Calculations on the (112̄0) surface plane of rhombohedral MgSc₄PdCu₂ (R3̄m) (slab thickness = 4.7 Å) with r2SCAN+D3(BJ) yield a near-Fermi-level density of states (DOS, window half-width ≈ 0.2 eV) of 0.937 states/eV per atom.
With HISS, we obtain for the (001) surface plane of monoclinic CsAuSe₃ (C2/c) (slab thickness = 10.6 Å) an electron affinity χ of 3.02 eV.
Calculations on hexagonal TiMo₂GaC₂ (P6₃/mmc) with r²SCAN yield a near-Fermi-level density of states (DOS, window half-width ≈ 0.4 eV) of 0.420 states/eV per atom.
With r²SCAN, we obtain for Ga_Al in trigonal InAl₂ (P3̄m1) (1/18 substitution) a near-Fermi-level density of states (DOS, window half-width ≈ 0.4 eV) of 0.394 states/eV per atom.
With BEEF-vdW, we obtain for neutral V_Sb in tetragonal Pt₅SnSb (P4/mmm) (28-atom supercell, elemental reference states) (remark: doubtful: it includes the strain energy of another functional's geometry) a formation energy E_f of 2.01 eV.
Calculations on the (101̄0) surface plane of hexagonal YScPd (P6̄2m) (slab thickness = 18.3 Å) with r2SCAN-L yield a work function Φ of 2.80 eV.
With MACE-MPA-0 (machine-learned potential), we obtain for rhombohedral Nb₃V₃Pt₂ (R32) an elastic constant C44 of 84.75 GPa, a Poisson's ratio (Voigt–Reuss–Hill average) of 0.337, a speed of sound (longitudinal, polycrystalline) of 5.275 km s⁻¹, a polycrystalline transverse sound velocity of 2.615 km s⁻¹ and an elastic-constant Debye temperature T_D of 348.1 K.
Calculations on a 2D slab of orthorhombic GdSI (Pmmn) (number of layers: 2) with rVV10+SOC yield a magnetic moment per atom of 2.32 μB/atom.